{"compound": "CuHg₂BSe₂S₂", "space_group": "P4̄", "system": "2/2 SL", "method": "PBEsol", "median of the energy distribution of optical transitions [eV]": 2.506}
{"compound": "barium zincate", "space_group": "R3̄m", "method": "PBEsol", "median of the energy distribution of optical transitions [eV]": 7.405}
{"compound": "BaMg2Sb2", "space_group": "I4/mmm", "method": "HSE06", "median of the energy distribution of optical transitions [eV]": 3.804}
{"compound": "KTO", "space_group": "Pm3̄m", "method": "r²SCAN", "remark": "doubtful: two programs disagree under PBEsol", "median of the energy distribution of optical transitions [eV]": 6.663}
{"compound": "LaAuO3", "space_group": "Ama2", "method": "PBEsol0", "median of the energy distribution of optical transitions [eV]": 9.075}
{"compound": "indium(III) nitride", "space_group": "P4₂/mnm", "method": "SCAN", "median of the energy distribution of optical transitions [eV]": 3.611}
{"compound": "BaCaMg4Sb4", "space_group": "Cmmm", "system": "1 + 1 superlattice", "method": "HSE06", "median of the energy distribution of optical transitions [eV]": 3.599}
{"compound": "CeZrS4", "space_group": "P4/nmm", "system": "2 + 2 superlattice", "method": "HSE06", "median of the energy distribution of optical transitions [eV]": 4.207}
{"compound": "rutile germania", "method": "r²SCAN", "median of the energy distribution of optical transitions [eV]": 11.36}
{"compound": "magnesium metastannate", "space_group": "Cmcm", "method": "SCAN", "median of the energy distribution of optical transitions [eV]": 9.673}
{"compound": "digallium tritelluride", "space_group": "I4₁md", "method": "PBE0", "median of the energy distribution of optical transitions [eV]": 5.706}
{"compound": "ScInN2", "space_group": "P-421m", "system": "2 + 2 superlattice", "method": "SCAN", "median of the energy distribution of optical transitions [eV]": 6.030}